Computed values

r2SCAN run on Ti-doped Ge (Fd-3m, 6.8×10²⁰ cm⁻³, 1.56 at.% substitutional Ti), periodic array of neutral dopants, at the undoped r2SCAN lattice, no spin-orbit coupling, conduction band edge taken at L (remark: not checked against measurements) finished: conduction band edge shift ΔEc on doping (lowest split level) = 0.045 eV, fraction of conduction-band-edge spectral weight in the lowest of the split levels = 69 %, change in energy on doping of the second-lowest level arising from the conduction band edge splitting = 0.318 eV, spectral weight of the first excited sublevel of the split conduction band minimum (CBM) = 10 %
r2SCAN+rVV10 run on polar o-phase ZrO2 with Ce replacing 12.5% of the cations plane by plane, in adjacent cation planes normal to its a axis, stress-free, Zr28Ce4O64 cell finished: orientationally averaged static dielectric constant, clamped cell = 27.7, static dielectric constant along the long a axis at fixed strain = 23.2, clamped static relative permittivity along b = 28.9, clamped static relative permittivity along the polar axis c = 30.9
HSE06-D3(BJ)//r2SCAN+rVV10 run on LaCl3(10-10), reaction La(NH2)* + Cl* + NH3(g) → La(NH2)2* + HCl(g) at a top La atom (originally bonded to 8 Cl), 1.96 nm² cell (remark: not checked against measurements) finished: reaction energy of ligand uptake = 1.36 eV
r2SCAN run on InN (hexagonal, P63mc) with 6.25% Se occupancy on the N site (2.0×10²¹ cm⁻³), periodic array of neutral dopants, at the undoped r2SCAN lattice (remark: the same calculation in HSE06 missed its lab check) finished: [m_opt(SOC) − m_opt(no SOC)]/m_opt(no SOC) for the rigid-band pristine host with the same number of electrons = 0.0 %